DFT results

We ran PBEsol on HSE06 geometries on Mg on Si's site next to Mg on Si's site in 4H-SiC (P63mc) (4H polytype, charge -1, spin 3/2, on the hexagonal site of Si and the quasi-cubic site of Si, about C1 symmetry, nucleus: Mg with 4 C at 2.05 to 2.15 Å, part of the defect, 2.09 Å from the atom with the most spin) (remark: the isotropic part lacks core polarization) and found that its A_iso(²⁵Mg) is 1.46 MHz and its anisotropic ²⁵Mg hyperfine coupling constant b (A∥ = a + 2b) is -0.63 MHz.

When an O atom (bonded to 1 In, 2 Ga and 1 Zn; to 2 Ga and 1 Zn without the defect; 3.83 Å from the defect) at an O vacancy with one H 2.1 Å away (charge -1; as H on metal; the missing O was bonded to 2 In, 1 Ga and 1 Zn; the metals nearest to the vacant site are In at 1.3 Å, In at 2.1 Å, Ga at 2.3 Å, Zn at 2.7 Å and Ga at 3.4 Å) in InGaZnO4 quenched into the amorphous state at 3 K ps⁻¹ is calculated with HSE06 on r2SCAN geometries (remark: such values missed their lab check; a learned potential made the glass; metals trap two of the electrons, and in HSE06 such forms are almost never as stable as charge +1), the ¹⁷O C_Q is -4.07 MHz.